[PBEsol] B5AlSb3As3 [P3m1] (remark: without LO-TO splitting): highest phonon wavenumber at q = 0 (without LO–TO splitting) = 672 1/cm
[rev-vdW-DF2] TiZr3S4Se4 [P3m1], at 1 GPa: D(E) averaged from about 0.4 eV below to about 0.4 eV above EF = 0.269 states/eV per atom
[HSE06] lead telluride [P6_3mc]: theoretical energy gap = 0.2 eV [observed: PbTe (phase not stated): band gap = 0.31 eV (298 K, direct, at L point)]
[r²SCAN] Rh8Cu [I4/mmm]: cell length a = 8.024 angstrom, c = 3.791 angstrom, density ρ = 12.07 g/cc, mean distance to the closest neighbouring atom = 2.664 angstrom